Compound & Case & Method & Remark & Most positive thermodynamically stable charge state [e] & Lowest value of q among the stable charge states [e] \\
\hline
greenockite (cadmium sulfide) & Ag$_{\mathrm{i}}$ center & HSE06 & a lower state may be missing; this method missed its lab check & 1 & 0.00 \\